- CoSi₂ [Fm3̄m], randomly distributed substitutional Ag on Co sites, Co-site fraction 36%, overall site fraction 12.1/100: DFT (PBEsol) shortest Ag–Ag distance 3.49 Å, shortest Ag–Co distance 3.64 Å, shortest Ag–Si distance 2.45 Å, shortest Co–Co distance 3.65 Å, shortest Co–Si distance 2.23 Å, shortest Si–Si distance 2.42 Å